Calculated properties

| Crystal | Symmetry | System | Theory | Remark | Result |
|---|---|---|---|---|---|
| AgAu3Hg4S4 | P-1, No. 2 | - | PBEsol | doubtful: the cell and its end members may not have kept one structure | mixing enthalpy with respect to C2/m AuHgS and C2/m AgHgS 1.004 meV per atom |
| Y5SiSe4 | I4/m | (100) surface, 4.5 Å film | HSE06 | - | density of states within about 0.2 eV of the Fermi energy 0.356 states/eV per atom |
| MnFe2ZnN | P4/mmm, No. 123 | neutral manganese antisite on the zinc site, 30-atom simulation cell, with respect to the elemental phases | vdW-DF2 | doubtful: it includes the strain energy of another functional's geometry | formation enthalpy 0.77 eV |
| ScHfNi | Pnma | (001) surface, 15.3 Å film | PBEsol | - | surface formation energy 1.85 J/m^2 |